Simulation summary

* reaction Ta(cyclo[CCHCHCHCH])(CO)4* → Ta(CO)4* + cyclo[CCHCHCHCH]* on N-terminated ε-TaN(10-11): harmonic transition-state theory on RPBE//rev-vdW-DF2 log10 of the backward rate constant in s⁻¹ (300 °C, per site at unit coverages) -5.1
* SiH₂I₂* → SiHI₂* + H* over Si-terminated CoSi₂(111) in the presence of 3.6 CO per nm², simulation cell of 1.12 nm² in the surface plane: harmonic transition-state theory on RPBE//rev-vdW-DF2 log10 of the backward rate constant in s⁻¹ (300 °C, per site at unit coverages) 4.8, log10 of the reaction probability per collision from the gas (300 °C, if the layer doesn't block it) -13.2
* the reaction RhCl(PF3)2* + Al(CH3)2* → Al(CH3)2Cl* + Rh(PF3)2* on Rh(100): harmonic transition-state theory on RPBE//rev-vdW-DF2 (remark: a ligand is bound by another atom than usual) log10 of the backward rate constant in s⁻¹ (300 °C, per site at unit coverages) 13.0
* elementary step CH₂CH₂I* + * → C₂H₄* + I* on Ru(0001): harmonic transition-state theory on RPBE//rev-vdW-DF2 (remark: no saddle, as the path falls straight to the products; a reactant or product has no intact minimum) log10 of the backward rate constant in s⁻¹ (300 °C, per site at unit coverages) -5.1
* reaction Al(C2H5)2* + ZrCpCl3* → Al(C2H5)2Cl* + ZrCpCl2* on Al-terminated D023-ZrAl3(110): harmonic transition-state theory on r2SCAN+rVV10//rev-vdW-DF2 (remark: the same calculation in rev-vdW-DF2 missed its lab check on barriers; a reactant or product has no intact minimum; further bonds break past the saddle) log10 of the backward rate constant in s⁻¹ (300 °C, per site at unit coverages) 4.6
* dissociation of adsorbed CH₃CH₂I into adsorbed CH₂CH₂I and H on I-precovered Mo(110) (5.3 I atoms per nm²), simulation cell of 1.12 nm² in the surface plane: harmonic transition-state theory on r2SCAN+rVV10//rev-vdW-DF2 (remark: the same calculation in rev-vdW-DF2 missed its lab check on clean surfaces' barriers; the layer rearranges into a higher form than its reference, and a lower one may exist; the barrier may be too high, as the path starts above the reactants' lowest state; the saddle is mainly another motion than the bond's breaking; further bonds break past the saddle) log10 of the backward rate constant in s⁻¹ (300 °C, per site at unit coverages) 10.9
* dissociation of adsorbed AlH(CH₃)₂ into adsorbed Al(CH₃)₂ and H on Al/Ir-terminated IrAl(110) with 7.8 preadsorbed Cl atoms per nm², simulation cell of 1.02 nm² in the surface plane: harmonic transition-state theory on RPBE//rev-vdW-DF2 (remark: the saddle has no imaginary mode on a rigid slab; the layer rearranges into a higher form than its reference, and a lower one may exist; the saddle is mainly another motion than the bond's breaking) log10 of the backward rate constant in s⁻¹ (300 °C, per site at unit coverages) 2.2
* cyclo[C(CH₃)(SiCl)CHCHCHCH]* decomposition to adsorbed methylcyclopentadienyl and SiCl* over Si-terminated PtSi(011) (indexed with b < a < c): harmonic transition-state theory on optB88-vdW//rev-vdW-DF2 (remark: the same calculation in rev-vdW-DF2 missed its lab check on barriers) log10 of the backward rate constant in s⁻¹ (300 °C, per site at unit coverages) 8.7